Computed values

clean (100) surface of copper, Xe atom (bonded to Cu of the surface) of reacted XeF2 (split into Xe (on Cu) and 2 × F (on Cu)), coverage 0.99 × 10¹⁴ cm⁻² by PBEsol ΔSCF on r2SCAN+rVV10 geometries (remark: not checked against measurements; other products may be lower) -> XPS chemical shift of Xe 3d5/2 vs. Xe bonded to 2 F in XeF2(g) (adsorbate-free surface work function added) -4.77 eV